First-principles data

## amorphous SiO$_{2}$ surface with an OH density of 4.1 nm⁻², reaction [C4H12NSi]* + Mo(cht)(CO)3 → [C4H12NSi]Mo(cht)(CO)2* + CO (Mo(cht)(CO)3 = tricarbonyl(cycloheptatriene)molybdenum) at a full inhibitor layer of bis(dimethylamino)dimethylsilane (bound by SiMe2(NMe2)2 + H* → SiC4H12N* + C2H7N; 2.1 per nm²), 1.45 nm² periodic slab, gas held at 10 Pa
transition-state theory on HSE06-D3(BJ)//r²SCAN+rVV10 results
remark: not checked against measurements; from a constrained structure, not a true saddle; one patch of a glass that a learned potential made; the reference layer relaxed to a lower form; the slab has a lower form; with estimated vibrations
log10 of the net rate per site in s⁻¹, ignoring competing reactions (150 °C): -10.5
log10 of the net rate per site in s⁻¹, ignoring competing reactions (250 °C): -8.8
log10 of the net rate per site in s⁻¹, ignoring competing reactions (350 °C): -7.6

## amorphous Al$_{2}$O$_{3}$ surface with an OH density of 7.2 nm⁻², reaction O-H* + MoO2Cl2 → O-MoO2Cl* + HCl at a full inhibitor layer of ethanethiol (bound by EtSH + OH* → C2H5S* + H2O; 4.5 per nm²), 1.11 nm² periodic slab, gas held at 10 Pa
transition-state theory on optB88-vdW//r²SCAN+rVV10 results
remark: not checked against measurements; an unconfirmed saddle; one patch of a glass that a learned potential made; the separated products may be too high; the slab has a lower form; with estimated vibrations
log10 of the net rate per site in s⁻¹, ignoring competing reactions (250 °C): -6.7
log10 of the net rate per site in s⁻¹, ignoring competing reactions (400 °C): -5.6
log10 of the net rate per site in s⁻¹, ignoring competing reactions (550 °C): -4.9

## bare (110) face of tungsten, reaction [C5H7O2]* + MoO2Cl2 → Cl* + [C5H7O2]MoO2Cl* at a full inhibitor layer of acetylacetone (enol) (bound by Hacac → C5H7O2* + ½ H2; 2.7 per nm²), 1.48 nm² periodic slab, gas held at 10 Pa
transition-state theory on r²SCAN+rVV10 results
remark: not checked against measurements; an unconfirmed saddle; the product can fall back, so it assumes a further step that takes 1 s; the top may be a constrained point on the way into the layer; with estimated vibrations
log10 of the net rate per site in s⁻¹, ignoring competing reactions (250 °C): -12.9
log10 of the net rate per site in s⁻¹, ignoring competing reactions (400 °C): -13.2
log10 of the net rate per site in s⁻¹, ignoring competing reactions (550 °C): -13.3

## bare (0001) face of ruthenium, reaction HfCp(OMe)3 → Hf(C5H5)(OMe)2* + OMe* (HfCp(OMe)3 = (cyclopentadienyl)trimethoxohafnium) at a full inhibitor layer of butanethiol (bound by BuSH → C4H9S* + ½ H2; 5.7 per nm²), less one molecule per cell,, 1.57 nm² periodic slab, gas held at 10 Pa
transition-state theory on r²SCAN+rVV10 results
remark: not checked against measurements; from a constrained structure, not a true saddle; the final products' energy is unknown; with estimated vibrations
log10 of the net rate per site in s⁻¹, ignoring competing reactions (150 °C): -38.0
log10 of the net rate per site in s⁻¹, ignoring competing reactions (250 °C): -31.8
log10 of the net rate per site in s⁻¹, ignoring competing reactions (350 °C): -27.5

## bare (111) face of copper, reaction [CH3O3S]* + Ru(tmm)(CO)3 → [CH3O3S]Ru(tmm)(CO)2* + CO (Ru(tmm)(CO)3 = tricarbonyl(trimethylenemethane)ruthenium) at a full inhibitor layer of methanesulfonic acid (bound by MeSO3H → CH3SO3* + ½ H2; 5.4 per nm²), less one molecule per cell,, 1.48 nm² periodic slab, gas held at 10 Pa
transition-state theory on r²SCAN+rVV10 results
remark: not checked against measurements; the reference layer relaxed to a lower form; with estimated vibrations
log10 of the net rate per site in s⁻¹, ignoring competing reactions (150 °C): -14.8
log10 of the net rate per site in s⁻¹, ignoring competing reactions (250 °C): -12.1
log10 of the net rate per site in s⁻¹, ignoring competing reactions (350 °C): -10.2

## amorphous Si$_{3}$N$_{4}$ surface with 4.3 NH$_{2}$ nm⁻² and 4.3 NH nm⁻², reaction N-H* + MoO2Cl2 → N-MoO2Cl* + HCl at a full inhibitor layer of acetic acid (bound by AcOH + NH2* → C2H3O2* + NH3; 4.3 per nm²), 1.16 nm² periodic slab, gas held at 10 Pa
transition-state theory on optB88-vdW//r²SCAN+rVV10 results
remark: not checked against measurements; its edge-sharing tetrahedra may be unusually reactive; one patch of a glass that a learned potential made; the slab has a lower form; with estimated vibrations
log10 of the net rate per site in s⁻¹, ignoring competing reactions (250 °C): -4.2
log10 of the net rate per site in s⁻¹, ignoring competing reactions (400 °C): -3.3
log10 of the net rate per site in s⁻¹, ignoring competing reactions (550 °C): -2.7

## amorphous HfO$_{2}$ surface with an OH density of 6.7 nm⁻², reaction Hf(NMe2)4 → HfC8H24N4(H)* (in which the surface's O-H bond parts, with what it took from the surface in brackets; Hf(NMe2)4 = tetrakis(dimethylamido)hafnium) at a full inhibitor layer of hexanethiol (bound by HexSH + OH* → C6H13S* + H2O; 4.2 per nm²), less one molecule per cell,, 1.19 nm² periodic slab, gas held at 10 Pa
transition-state theory on rev-vdW-DF2//r²SCAN+rVV10 results
remark: not checked against measurements; from a constrained structure, not a true saddle; one patch of a glass that a learned potential made; the product can fall back, so it assumes a further step that takes 1 s; the reference layer relaxed to a lower form; the top may be a constrained point on the way into the layer; with estimated vibrations
log10 of the net rate per site in s⁻¹, ignoring competing reactions (150 °C): -12.6
log10 of the net rate per site in s⁻¹, ignoring competing reactions (250 °C): -14.2
log10 of the net rate per site in s⁻¹, ignoring competing reactions (350 °C): -15.2

## bare TiN(100) slab, reaction RuCp2 → C10H9Ru* + H* (by C-H scission, on the surface's metal atoms; RuCp2 = bis(cyclopentadienyl)ruthenium) at a full inhibitor layer of bis(dimethylamino)dimethylsilane (bound by SiMe2(NMe2)2 → SiC4H12N* + C2H6N*; 1.1 per nm²), 1.78 nm² periodic slab, gas held at 10 Pa
transition-state theory on rev-vdW-DF2//r²SCAN+rVV10 results
remark: not checked against measurements; assumes that the H is carried off; its electronic state is in doubt; with estimated vibrations
log10 of the net rate per site in s⁻¹, ignoring competing reactions (150 °C): -15.6
log10 of the net rate per site in s⁻¹, ignoring competing reactions (250 °C): -12.5
log10 of the net rate per site in s⁻¹, ignoring competing reactions (350 °C): -10.4